Relaxed structures from a DFT study of SiH2Cl2 adsorbed on Si-terminated IrSi(011) (axes b < a < c) precovered with 5.1 F per nm²

They can include metastable forms and reference structures, such as a clean host or a free molecule. Learned potentials proposed many of the starting structures, and made any amorphous part.

A slab (Cl2F8H2Ir48Si49), relaxed in rev-vdW-DF2 with the first 48 atoms held:
109
Lattice="13.176 0 0 -5.5698 11.9409 0 0 0 25" pbc="T T F"
Si 6.923 2.416 6
Si -0.296 2.818 6
Si 2.237 5.401 6
Si 8.194 5.803 6
Si -2.449 8.386 6
Si 3.507 8.788 6
Si 6.04 11.371 6
Si -1.179 11.774 6
Ir 0.398 0.6 6.788
Ir 4.62 2.107 6.788
Ir 8.888 3.585 6.788
Ir -0.066 5.092 6.788
Ir 4.201 6.571 6.788
Ir 8.423 8.078 6.788
Ir -0.485 9.556 6.788
Ir 3.737 11.063 6.788
Ir 6.696 0.194 7.05
Ir 10.963 1.672 7.05
Ir 2.009 3.179 7.05
Ir 6.277 4.657 7.05
Ir -2.677 6.164 7.05
Ir 1.59 7.643 7.05
Ir 5.812 9.15 7.05
Ir -3.096 10.628 7.05
Si 2.703 0.961 7.837
Si 8.66 1.364 7.837
Si 11.193 3.947 7.837
Si 3.973 4.349 7.837
Si 6.506 6.932 7.837
Si -0.713 7.334 7.837
Si 1.82 9.917 7.837
Si 7.777 10.319 7.837
Si 12.434 0.724 8.916
Si 5.215 1.126 8.916
Si 7.747 3.709 8.916
Si 0.528 4.111 8.916
Si 3.061 6.694 8.916
Si 9.018 7.096 8.916
Si -1.625 9.68 8.916
Si 4.331 10.082 8.916
Ir 10.131 0.415 9.704
Ir 1.222 1.894 9.704
Ir 5.444 3.401 9.704
Ir 9.712 4.879 9.704
Ir 0.758 6.386 9.704
Ir 5.025 7.864 9.704
Ir -3.929 9.371 9.704
Ir 0.339 10.849 9.704
Ir 7.507 1.502 9.877
Ir -1.371 2.959 9.879
Ir 2.822 4.486 9.878
Ir 7.118 5.944 9.879
Ir -1.863 7.472 9.88
Ir 2.423 8.926 9.885
Ir 6.624 10.457 9.878
Ir -2.255 11.915 9.875
Si 3.509 2.264 10.702
Si 9.502 2.646 10.701
Si -1.186 5.258 10.701
Si 4.821 5.626 10.704
Si 7.318 8.235 10.699
Si 2.62 11.223 10.692
Si -4.549 11.597 10.7
Si 0.103 8.621 10.757
Si 0.131 2.091 11.924
Si 6.085 2.495 11.931
Si 8.631 5.082 11.931
Si 1.407 5.479 11.915
Si 3.933 8.055 11.924
Si -3.253 8.472 11.936
Si -0.758 11.027 11.933
Si 5.208 11.453 11.925
Ir 6.853 0.262 12.473
Ir 10.959 1.847 12.483
Ir 2.17 3.25 12.478
Ir 6.281 4.831 12.487
Ir -2.507 6.238 12.499
Ir 1.596 7.814 12.509
Ir 5.972 9.216 12.469
Ir -3.107 10.811 12.489
Ir 4.165 1.304 12.715
Ir 8.359 2.839 12.714
Ir -0.522 4.29 12.704
Ir 3.676 5.817 12.718
Ir 7.983 7.289 12.714
Ir 3.291 10.264 12.698
Ir 7.473 11.796 12.707
Ir -0.994 8.811 12.86
Si 9.052 0.618 13.575
Si 1.859 1.013 13.586
Si 4.369 3.599 13.583
Si 10.357 3.983 13.587
Si -0.274 6.553 13.585
Si 5.675 6.974 13.579
Si 8.16 9.582 13.572
Si 1.027 9.986 13.597
H -1.584 8.843 14.691
F 9.209 0.584 15.174
F 1.733 1.188 15.179
F 4.53 3.573 15.182
F 10.265 4.12 15.186
F -0.088 6.451 15.188
F 5.587 7.114 15.178
F 8.255 9.584 15.177
F 0.973 10.144 15.204
Si -1.697 8.816 16.248
Cl -3.098 7.394 16.656
Cl -2.283 10.699 16.753
H -0.407 8.482 16.875

A slab (Cl2F8H2Ir48Si49), relaxed in rev-vdW-DF2 with the first 48 atoms held:
109
Lattice="13.176 0 0 -5.5698 11.9409 0 0 0 25" pbc="T T F"
Si 6.923 2.416 6
Si -0.296 2.818 6
Si 2.237 5.401 6
Si 8.194 5.803 6
Si -2.449 8.386 6
Si 3.507 8.788 6
Si 6.04 11.371 6
Si -1.179 11.774 6
Ir 0.398 0.6 6.788
Ir 4.62 2.107 6.788
Ir 8.888 3.585 6.788
Ir -0.066 5.092 6.788
Ir 4.201 6.571 6.788
Ir 8.423 8.078 6.788
Ir -0.485 9.556 6.788
Ir 3.737 11.063 6.788
Ir 6.696 0.194 7.05
Ir 10.963 1.672 7.05
Ir 2.009 3.179 7.05
Ir 6.277 4.657 7.05
Ir -2.677 6.164 7.05
Ir 1.59 7.643 7.05
Ir 5.812 9.15 7.05
Ir -3.096 10.628 7.05
Si 2.703 0.961 7.837
Si 8.66 1.364 7.837
Si 11.193 3.947 7.837
Si 3.973 4.349 7.837
Si 6.506 6.932 7.837
Si -0.713 7.334 7.837
Si 1.82 9.917 7.837
Si 7.777 10.319 7.837
Si 12.434 0.724 8.916
Si 5.215 1.126 8.916
Si 7.747 3.709 8.916
Si 0.528 4.111 8.916
Si 3.061 6.694 8.916
Si 9.018 7.096 8.916
Si -1.625 9.68 8.916
Si 4.331 10.082 8.916
Ir 10.131 0.415 9.704
Ir 1.222 1.894 9.704
Ir 5.444 3.401 9.704
Ir 9.712 4.879 9.704
Ir 0.758 6.386 9.704
Ir 5.025 7.864 9.704
Ir -3.929 9.371 9.704
Ir 0.339 10.849 9.704
Ir 7.507 1.501 9.874
Ir -1.372 2.962 9.88
Ir 2.82 4.476 9.886
Ir 7.12 5.946 9.875
Ir -1.868 7.471 9.879
Ir 2.431 8.931 9.877
Ir 6.624 10.457 9.878
Ir -2.256 11.919 9.882
Si 9.502 2.644 10.702
Si -1.184 5.255 10.706
Si 4.819 5.626 10.689
Si 7.313 8.238 10.7
Si 0.123 8.621 10.7
Si 2.62 11.229 10.696
Si -4.548 11.596 10.704
Si 3.524 2.243 10.766
Si 0.128 2.101 11.917
Si 6.069 2.485 11.934
Si 8.624 5.08 11.93
Si 1.394 5.476 11.923
Si 3.934 8.068 11.923
Si -3.285 8.483 11.932
Si -0.764 11.086 11.938
Si 5.204 11.455 11.924
Ir 6.865 0.263 12.485
Ir 10.959 1.85 12.486
Ir 2.165 3.26 12.516
Ir 6.275 4.833 12.468
Ir -2.519 6.247 12.489
Ir 1.584 7.814 12.466
Ir 5.973 9.221 12.479
Ir -3.102 10.819 12.506
Ir 8.353 2.838 12.712
Ir -0.527 4.301 12.721
Ir 3.667 5.83 12.696
Ir 7.973 7.286 12.713
Ir -1.009 8.828 12.718
Ir 3.291 10.268 12.701
Ir 7.47 11.792 12.707
Ir 4.165 1.337 12.87
Si 9.054 0.623 13.585
Si 1.81 1.036 13.595
Si 4.377 3.664 13.6
Si 10.346 3.992 13.584
Si -0.32 6.601 13.581
Si 5.667 6.973 13.573
Si 8.156 9.579 13.586
Si 1 9.954 13.563
H 4.374 0.918 14.783
F 9.209 0.588 15.186
F 1.613 1.166 15.19
F 4.572 3.709 15.199
F 10.249 4.131 15.182
F -0.157 6.584 15.179
F 5.57 7.103 15.172
F 8.297 9.546 15.187
F 0.995 10.04 15.173
Si 4.585 0.394 16.237
Cl -1.932 10.525 16.306
H 6.038 0.283 16.48
Cl 3.749 1.696 17.551

A slab (Cl2F8H2Ir48Si49), relaxed in rev-vdW-DF2 with the first 48 atoms held:
109
Lattice="13.176 0 0 -5.5698 11.9409 0 0 0 25" pbc="T T F"
Si 6.923 2.416 6
Si -0.296 2.818 6
Si 2.237 5.401 6
Si 8.194 5.803 6
Si -2.449 8.386 6
Si 3.507 8.788 6
Si 6.04 11.371 6
Si -1.179 11.774 6
Ir 0.398 0.6 6.788
Ir 4.62 2.107 6.788
Ir 8.888 3.585 6.788
Ir -0.066 5.092 6.788
Ir 4.201 6.571 6.788
Ir 8.423 8.078 6.788
Ir -0.485 9.556 6.788
Ir 3.737 11.063 6.788
Ir 6.696 0.194 7.05
Ir 10.963 1.672 7.05
Ir 2.009 3.179 7.05
Ir 6.277 4.657 7.05
Ir -2.677 6.164 7.05
Ir 1.59 7.643 7.05
Ir 5.812 9.15 7.05
Ir -3.096 10.628 7.05
Si 2.703 0.961 7.837
Si 8.66 1.364 7.837
Si 11.193 3.947 7.837
Si 3.973 4.349 7.837
Si 6.506 6.932 7.837
Si -0.713 7.334 7.837
Si 1.82 9.917 7.837
Si 7.777 10.319 7.837
Si 12.434 0.724 8.916
Si 5.215 1.126 8.916
Si 7.747 3.709 8.916
Si 0.528 4.111 8.916
Si 3.061 6.694 8.916
Si 9.018 7.096 8.916
Si -1.625 9.68 8.916
Si 4.331 10.082 8.916
Ir 10.131 0.415 9.704
Ir 1.222 1.894 9.704
Ir 5.444 3.401 9.704
Ir 9.712 4.879 9.704
Ir 0.758 6.386 9.704
Ir 5.025 7.864 9.704
Ir -3.929 9.371 9.704
Ir 0.339 10.849 9.704
Ir 7.507 1.49 9.887
Ir -1.37 2.961 9.877
Ir 2.819 4.486 9.879
Ir 7.118 5.945 9.876
Ir -1.867 7.471 9.879
Ir 2.429 8.929 9.876
Ir 6.623 10.456 9.877
Ir -2.256 11.916 9.879
Si 3.502 2.269 10.704
Si 9.507 2.641 10.69
Si -1.178 5.252 10.703
Si 4.811 5.636 10.697
Si 7.306 8.241 10.699
Si 0.137 8.611 10.698
Si -4.558 11.599 10.703
Si 2.64 11.197 10.757
Si 0.13 2.094 11.931
Si 6.079 2.488 11.923
Si 8.62 5.084 11.923
Si 1.4 5.492 11.931
Si 3.926 8.092 11.934
Si -3.29 8.466 11.926
Si -0.759 11.053 11.916
Si 5.191 11.444 11.933
Ir 6.846 0.271 12.51
Ir 10.959 1.848 12.473
Ir 2.165 3.256 12.486
Ir 6.269 4.827 12.461
Ir -2.518 6.234 12.485
Ir 1.588 7.832 12.494
Ir 5.978 9.215 12.487
Ir -3.102 10.802 12.483
Ir 4.158 1.312 12.717
Ir 8.352 2.843 12.693
Ir -0.519 4.302 12.718
Ir 3.674 5.835 12.714
Ir 7.971 7.282 12.708
Ir -1.021 8.802 12.702
Ir 7.47 11.791 12.714
Ir 3.281 10.298 12.831
Si 9.054 0.674 13.602
Si 1.856 1.004 13.583
Si 4.364 3.611 13.578
Si 10.349 3.988 13.576
Si -0.323 6.595 13.586
Si 5.679 6.955 13.582
Si 8.173 9.577 13.589
Si 0.935 9.979 13.579
F 9.197 0.739 15.205
F 1.764 1.141 15.182
F 4.533 3.589 15.176
F 10.248 4.116 15.175
F -0.152 6.582 15.186
F 5.675 6.987 15.189
F 8.338 9.544 15.188
F 0.746 10.112 15.182
Cl 3.932 9.504 15.517
H 2.259 11.261 17.157
Si 2.804 9.894 17.257
H 1.814 8.804 17.383
Cl 4.132 9.792 18.81

A slab (Cl2F8H2Ir48Si49), relaxed in rev-vdW-DF2 with the first 48 atoms held:
109
Lattice="13.176 0 0 -5.5698 11.9409 0 0 0 25" pbc="T T F"
Si 6.923 2.416 6
Si -0.296 2.818 6
Si 2.237 5.401 6
Si 8.194 5.803 6
Si -2.449 8.386 6
Si 3.507 8.788 6
Si 6.04 11.371 6
Si -1.179 11.774 6
Ir 0.398 0.6 6.788
Ir 4.62 2.107 6.788
Ir 8.888 3.585 6.788
Ir -0.066 5.092 6.788
Ir 4.201 6.571 6.788
Ir 8.423 8.078 6.788
Ir -0.485 9.556 6.788
Ir 3.737 11.063 6.788
Ir 6.696 0.194 7.05
Ir 10.963 1.672 7.05
Ir 2.009 3.179 7.05
Ir 6.277 4.657 7.05
Ir -2.677 6.164 7.05
Ir 1.59 7.643 7.05
Ir 5.812 9.15 7.05
Ir -3.096 10.628 7.05
Si 2.703 0.961 7.837
Si 8.66 1.364 7.837
Si 11.193 3.947 7.837
Si 3.973 4.349 7.837
Si 6.506 6.932 7.837
Si -0.713 7.334 7.837
Si 1.82 9.917 7.837
Si 7.777 10.319 7.837
Si 12.434 0.724 8.916
Si 5.215 1.126 8.916
Si 7.747 3.709 8.916
Si 0.528 4.111 8.916
Si 3.061 6.694 8.916
Si 9.018 7.096 8.916
Si -1.625 9.68 8.916
Si 4.331 10.082 8.916
Ir 10.131 0.415 9.704
Ir 1.222 1.894 9.704
Ir 5.444 3.401 9.704
Ir 9.712 4.879 9.704
Ir 0.758 6.386 9.704
Ir 5.025 7.864 9.704
Ir -3.929 9.371 9.704
Ir 0.339 10.849 9.704
Ir 7.508 1.496 9.884
Ir -1.37 2.961 9.878
Ir 2.819 4.485 9.877
Ir 7.113 5.944 9.882
Ir -1.866 7.471 9.877
Ir 2.431 8.932 9.879
Ir 6.623 10.458 9.877
Ir -2.255 11.916 9.88
Si 3.5 2.273 10.704
Si 9.508 2.64 10.698
Si -1.172 5.251 10.701
Si 4.794 5.635 10.733
Si 7.304 8.243 10.693
Si 0.14 8.61 10.7
Si 2.634 11.21 10.734
Si -4.558 11.601 10.704
Si 0.141 2.102 11.933
Si 6.087 2.491 11.918
Si 8.621 5.075 11.921
Si 1.421 5.499 11.936
Si 3.933 8.077 11.933
Si -3.282 8.472 11.92
Si -0.756 11.055 11.915
Si 5.199 11.449 11.935
Ir 6.853 0.27 12.498
Ir 10.968 1.849 12.481
Ir 2.179 3.268 12.498
Ir 6.278 4.827 12.483
Ir -2.518 6.234 12.471
Ir 1.583 7.837 12.502
Ir 5.983 9.221 12.486
Ir -3.101 10.807 12.485
Ir 4.161 1.311 12.711
Ir 8.359 2.837 12.707
Ir -0.509 4.309 12.72
Ir 7.983 7.281 12.692
Ir -1.02 8.811 12.701
Ir 7.478 11.8 12.719
Ir 3.697 5.85 12.784
Ir 3.281 10.278 12.776
Si 9.059 0.645 13.594
Si 1.865 1.009 13.587
Si 4.393 3.592 13.586
Si 10.358 3.99 13.576
Si -0.337 6.601 13.582
Si 5.719 6.976 13.594
Si 8.176 9.577 13.581
Si 0.942 9.989 13.584
F 9.225 0.653 15.194
F 1.774 1.148 15.186
F 4.586 3.514 15.181
F 10.263 4.128 15.175
F -0.268 6.615 15.191
F 5.79 7.035 15.202
F 8.339 9.536 15.18
F 0.75 10.137 15.178
Cl 2.804 6.103 15.81
Cl 3.812 9.379 15.773
Si 2.846 7.894 16.852
H 1.449 8.316 17.082
H 3.646 7.672 18.076

A slab (Cl2F8H2Ir48Si49), relaxed in rev-vdW-DF2 with the first 48 atoms held:
109
Lattice="13.176 0 0 -5.5698 11.9409 0 0 0 25" pbc="T T F"
Si 6.923 2.416 6
Si -0.296 2.818 6
Si 2.237 5.401 6
Si 8.194 5.803 6
Si -2.449 8.386 6
Si 3.507 8.788 6
Si 6.04 11.371 6
Si -1.179 11.774 6
Ir 0.398 0.6 6.788
Ir 4.62 2.107 6.788
Ir 8.888 3.585 6.788
Ir -0.066 5.092 6.788
Ir 4.201 6.571 6.788
Ir 8.423 8.078 6.788
Ir -0.485 9.556 6.788
Ir 3.737 11.063 6.788
Ir 6.696 0.194 7.05
Ir 10.963 1.672 7.05
Ir 2.009 3.179 7.05
Ir 6.277 4.657 7.05
Ir -2.677 6.164 7.05
Ir 1.59 7.643 7.05
Ir 5.812 9.15 7.05
Ir -3.096 10.628 7.05
Si 2.703 0.961 7.837
Si 8.66 1.364 7.837
Si 11.193 3.947 7.837
Si 3.973 4.349 7.837
Si 6.506 6.932 7.837
Si -0.713 7.334 7.837
Si 1.82 9.917 7.837
Si 7.777 10.319 7.837
Si 12.434 0.724 8.916
Si 5.215 1.126 8.916
Si 7.747 3.709 8.916
Si 0.528 4.111 8.916
Si 3.061 6.694 8.916
Si 9.018 7.096 8.916
Si -1.625 9.68 8.916
Si 4.331 10.082 8.916
Ir 10.131 0.415 9.704
Ir 1.222 1.894 9.704
Ir 5.444 3.401 9.704
Ir 9.712 4.879 9.704
Ir 0.758 6.386 9.704
Ir 5.025 7.864 9.704
Ir -3.929 9.371 9.704
Ir 0.339 10.849 9.704
Ir 7.507 1.502 9.879
Ir -1.372 2.96 9.88
Ir 2.821 4.487 9.877
Ir 7.118 5.944 9.879
Ir -1.867 7.473 9.879
Ir 2.431 8.929 9.879
Ir 6.626 10.459 9.88
Ir -2.256 11.915 9.887
Si 3.507 2.268 10.704
Si 9.503 2.643 10.704
Si -1.184 5.255 10.703
Si 4.818 5.627 10.703
Si 7.311 8.238 10.699
Si 0.127 8.616 10.707
Si 2.62 11.226 10.698
Si -4.548 11.592 10.718
Si 0.124 2.097 11.923
Si 6.084 2.492 11.933
Si 8.618 5.076 11.931
Si 1.395 5.482 11.928
Si 3.93 8.058 11.928
Si -3.289 8.476 11.935
Si -0.757 11.051 11.937
Si 5.206 11.453 11.927
Ir 6.852 0.262 12.485
Ir 10.958 1.846 12.487
Ir 2.164 3.257 12.475
Ir 6.272 4.828 12.485
Ir -2.523 6.241 12.485
Ir 1.585 7.814 12.48
Ir 5.966 9.219 12.474
Ir -3.101 10.809 12.524
Ir 4.157 1.315 12.722
Ir 8.359 2.834 12.717
Ir -0.528 4.3 12.716
Ir 3.671 5.819 12.715
Ir 7.964 7.281 12.711
Ir -1.011 8.811 12.726
Ir 3.284 10.267 12.702
Ir 7.474 11.796 12.723
Si 9.052 0.615 13.585
Si 1.844 1.034 13.582
Si 4.365 3.605 13.587
Si 10.348 3.991 13.588
Si -0.322 6.589 13.588
Si 5.664 6.972 13.584
Si 8.149 9.57 13.59
Si 0.994 9.954 13.587
F 9.215 0.583 15.182
F 1.696 1.251 15.17
F 4.516 3.574 15.188
F 10.254 4.13 15.185
F -0.156 6.563 15.186
F 5.571 7.112 15.181
F 8.261 9.523 15.19
F 1.002 10.051 15.189
Cl -1.932 10.698 16.046
H 3.325 1.228 17.516
Si -2.537 11.735 17.736
Cl -4.546 11.478 18.039
H -1.804 11.15 18.882
